Simulation summary

## LiF in Fm-3m, neutral F vacancy, 32-atom cell
PBEsol+D3(BJ) results
net spin moment of the cell: 1 μB
largest spin moment on one atom: 0.029 μB

## Ga₂In₅As₃Sb₄ in Cm, neutral Sb_In defect (site 5 of 5), supercell of 42 atoms
HSE06 hybrid DFT results
remark: doubtful
net spin moment of the cell: 0.000 μB

## LaRb₃Cl₆ in R3̄, Hf_La defect, 1 of 4 replaced
r2SCAN+D3(BJ) results
net spin moment of the cell: 1 μB
largest spin moment on one atom: 0.561 μB

## Ga4TeS3 in P3m1, neutral Ga vacancy (site 1 of 4), 32-atom cell
DFT-LDA results
remark: doubtful
net spin moment of the cell: 0.000 μB
largest spin moment on one atom: 0.000 μB

## beta-Mg₂Si, Zr_Mg defect, 1 of 32 replaced
rMGGAC results
remark: doubtful: the moment doesn't fit the electron count, so bands are partly filled on this k-mesh
net spin moment of the cell: 1.776 μB
largest spin moment on one atom: 0.609 μB

## cubic RbCdF3 in Pm-3m, Ag substituting for Cd, 1 in 7
DD-RSH-CAM results
net spin moment of the cell: 1 μB

## ordered Mg₀.₂₅Cd₀.₇₅Te in I4̄2m, Ga_Cd defect (site 1 of 2), 1 of 12 replaced
BEEF-vdW results
remark: doubtful: the moment doesn't fit the electron count, so bands are partly filled on this k-mesh
net spin moment of the cell: 0.501 μB
largest spin moment on one atom: 0.106 μB

## SnPb₇S₈ in P4/mmm, neutral S_Pb defect (site 4 of 4), supercell of 32 atoms
BEEF-vdW results
remark: doubtful: the moment doesn't fit the electron count, so bands are partly filled on this k-mesh
net spin moment of the cell: 1.891 μB
largest spin moment on one atom: 0.839 μB

## GaIn₂N₃ in R3, neutral V_Ga defect (site 1 of 2), supercell of 24 atoms
DFT (PBEsol) results
net spin moment of the cell: 2.996 μB
largest spin moment on one atom: 0.581 μB

## NbCl₃I in C2/m, Te_Cl defect (2-fold site), 1 of 18 replaced
WC results
net spin moment of the cell: 1 μB
largest spin moment on one atom: 0.414 μB

## post-titanite CaGe₂O₅, As_O defect (site 1 of 4), 1 of 20 replaced
r2SCAN meta-GGA results
net spin moment of the cell: 1 μB
largest spin moment on one atom: 0.409 μB

## ordered In₀.₅Ga₀.₁₂₅Al₀.₃₇₅P in Cm, neutral V_In defect (site 3 of 3), supercell of 32 atoms
DFT (PBEsol) results
remark: doubtful: the moment doesn't fit the electron count, so bands are partly filled on this k-mesh
net spin moment of the cell: 0.549 μB
largest spin moment on one atom: 0.053 μB

## ordered Sn₀.₁₂₅Ge₀.₈₇₅Se₀.₈₇₅Te₀.₁₂₅ in Pmm2, neutral V_Se defect (site 3 of 5), supercell of 32 atoms
DFT-LDA results
net spin moment of the cell: 0.000 μB
largest spin moment on one atom: 0.000 μB

## Ba₄N₂HBr in R3̄m, neutral V_Ba defect (6-fold site), supercell of 32 atoms
DFT (PBEsol) results
net spin moment of the cell: 2 μB
largest spin moment on one atom: 0.451 μB

## Rb3NiF7 in P4/mbm, neutral Rb interstitial, 44-atom cell
MS0 results
net spin moment of the cell: 1 μB
largest spin moment on one atom: 0.437 μB

## Bi2Se3O10 in C2/c, Ni substituting for Se (3-fold site), 1 in 6
DFT-LDA results
net spin moment of the cell: 4 μB
largest spin moment on one atom: 1.738 μB